According to DFT-HSE06, the Ni_Al defect in ordered In0.25Al0.75P (space group #215) (alloy with ordered site occupancies) (remark: this method missed its lab check on levels) has a no-phonon line energy for electron trapping by the defect in charge state 0 of 1.81 eV, a lattice relaxation energy for electron capture by the 0 charge state of 0.21 eV, a mean phonon energy of the q → q − 1 electron-capture transition with q = 0 of 38 meV, a Huang–Rhys factor (lower bound) for electron capture in the 0 charge state of 5.4, a classical energy barrier to non-radiative electron capture by the defect in charge state 0 of 3.10 eV and a free-to-bound emission peak (radiative electron capture, initial q = 0) of 1.60 eV.